DFT results

Compound	Symmetry	Case	Method	Remark	Result
HgCd4SSe4	R3m	-	Stillinger-Weber (force field)	-	elastic constant C44 27.16 GPa; Poisson's ratio (Hill average) 0.269; longitudinal speed of sound in a polycrystal 3.937 km/s; transverse speed of sound in a polycrystal 2.214 km/s; elastic Debye temperature 243.9 K
GaInAs₂	R-3m, rhombohedral	(11-20) biaxial strain, ε = -0.75%	r²SCAN	-	density of states within about 0.2 eV of the Fermi level 0.521 states/eV per atom; mean Fermi velocity 7.664 10⁵ m/s; energy relative to the unstrained cell 0.850 meV/atom; mean in-plane stress, positive in tension -0.858 GPa
InCu₄Mn	F-43m, cubic	ferromagnetic alignment	PBEsol	-	volume 13 Å³ per atom
BiGaNa	C2/m, monoclinic	-	PBEsol	doubtful	volume 28 Å³ per atom